[r²SCAN] GeMoSi (#15): mean Mo-site bond distance (CN = 10) = 2.678 Å